Calculated properties

## cubic intermetallic RhPtNiGa [F-43m], +2.25% biaxial strain in the (110) plane
GGA-PBEsol results
density of electronic states g(E) within roughly 0.2 eV on either side of the Fermi level: 1.159 states/eV per atom
mean Fermi velocity ⟨v_F⟩: 1.868 10⁵ m/s
near-E_F spin polarization: -65.47 %
maximum local spin moment: 0.586 μB
magnetocrystalline anisotropy energy (positive for an easy axis): 0.019 meV per atom
K_MCA (> 0 for an easy axis): 0.224 MJ/m³

## cubic intermetallic MgIrNiGa [F-43m]
r2SCAN-L results
density of electronic states g(E) within roughly 0.2 eV on either side of the Fermi level: 0.450 states/eV per atom
mean Fermi velocity ⟨v_F⟩: 4.910 10⁵ m/s